We ran OFR2 on a Br-for-Cl substitution (site 1 of 3) in WCl4 (tungsten(IV) chloride) in C2/m, #12 (1/24 substitution) (remark: doubtful: it includes the strain energy of another functional's geometry) and found that its substitutional energy is 0.4 eV.
When the (110) surface of Ba4Mg3Ag in P4/mmm, #123 (t_film = 11.9 Å) is calculated with HISS, the average DOS within approximately ±0.2 eV of the Fermi level is 0.815 states/eV per atom.